C₁₃H₁₃ClN₄O (P1̄)
functional: r²SCAN+rVV10
elastic constant C24: -6.6 GPa
elastic constant C25: -0.4 GPa
elastic constant C26: 2.3 GPa
elastic constant C34: -0.1 GPa
elastic constant C35: -1.7 GPa
elastic constant C36: 0.4 GPa

K₂SiAs₂ (Ibam)
functional: r²SCAN+rVV10
elastic constant C11: 41.9 GPa
elastic constant C12: 16.0 GPa
elastic constant C13: 10.7 GPa
elastic constant C22: 50.5 GPa
elastic constant C23: 5.2 GPa
elastic constant C33: 78.4 GPa

Sc₄NiRu₂Sn (R3̄m)
functional: DFT-r2SCAN
elastic constant C11: 190 GPa
elastic constant C12: 99.0 GPa
elastic constant C13: 82.2 GPa
elastic constant C33: 193 GPa
elastic constant C44: 43.2 GPa
elastic constant C14: -15.2 GPa

FeScIrO₆ (P3̄1c)
functional: r²SCAN+U
elastic constant C11: 326 GPa
elastic constant C12: 137 GPa
elastic constant C13: 125 GPa
elastic constant C33: 223 GPa
elastic constant C44: 96.8 GPa
elastic constant C15: -22.5 GPa